Simulation summary

According to optB88-vdW, MgPbF6 (Fm-3m) has a CBM effective mass of 0.56 mₑ.